Simulation summary

antifluorite CMg₂ (+2% strain along the [111] axis, no transverse cell relaxation) was studied in vdW-DF-cx, where its strain-induced change in total energy equals 2.412 meV/atom and its stress along the uniaxial loading direction (positive for tension) equals 2.667 GPa.
Within r2SCAN, CuHg2InS4 in Cm (-3.6% biaxial strain in the (100) plane, other dimensions held) is found to have a strain-induced change in total energy of 28.01 meV/atom and a mean in-plane stress σ∥ (positive = tensile) of -5.482 GPa.
Within SevenNet-l3i5+D3(BJ) (machine-learned potential), Cd5BeS3Te3 in Cm (-2.4% biaxial strain in the (001) plane) is found to have a strain-induced change in total energy of 5.272 meV/atom and a mean in-plane stress σ∥ (positive = tensile) of -1.286 GPa.
Within PBEsol, Al₄GaN₂P₃ in R3m (biaxially strained by +0.8% in the (101̄0) plane) is found to have a strain-induced change in total energy of 1.202 meV/atom and a mean in-plane stress σ∥ (positive = tensile) of 1.589 GPa.
Within PBEsol, the Cr-Fe-Al-Ga compound Cr₄Fe₂AlGa in Pmmn (-3% biaxial (010) strain at constant perpendicular cell length) is found to have a strain-induced change in total energy of 40.14 meV/atom and a mean in-plane stress σ∥ (positive = tensile) of -20.36 GPa.
Within MEAM (force field), L10 CoPt in P4/mmm (+1.12% shear strain between [100] and [001]) is found to have a strain-induced change in total energy of 0.613 meV/atom and a tangential stress of 1.300 GPa.
Within MACE-MPA-0 (machine-learned potential), the Dy-Ti-In-Ga compound DyTi₂InGa₃ in Fmm2 (+3.6% [001]/[010] shear strain) is found to have a strain-induced change in total energy of 2.558 meV/atom and a tangential stress of 1.215 GPa.
Within LDA, the magnesium zinc oxide Mg₂ZnO₃ in I4/mmm (biaxially strained by +0.5% in the (100) plane) is found to have a strain-induced change in total energy of 0.538 meV/atom and a mean in-plane stress σ∥ (positive = tensile) of 1.853 GPa.
Within PET-OMAD-S (machine-learned potential), the tantalum arsenide TaAs in I4₁md (+3.6% [110]/[001] shear strain) is found to have a strain-induced change in total energy of 6.133 meV/atom and a tangential stress of 3.197 GPa.
AlO₂SY in P4mm (-3.6% biaxial (001) strain at constant perpendicular cell length) was studied in LDA, where its strain-induced change in total energy equals 48.47 meV/atom and its mean in-plane stress σ∥ (positive = tensile) equals -16.62 GPa.
Within PET-OMat-S (machine-learned potential), the zirconium tantalum nitride Zr₄TaN₄ in I4/m (biaxially strained by +1% in the (001) plane) is found to have a strain-induced change in total energy of 3.741 meV/atom and a mean in-plane stress σ∥ (positive = tensile) of 4.459 GPa.
orthorhombic CV₂ (uniaxially strained by +1% along [100]) was studied in PET-OMAD-S (machine-learned potential), where its strain-induced change in total energy equals 0.930 meV/atom and its stress along the uniaxial loading direction (positive for tension) equals 2.789 GPa.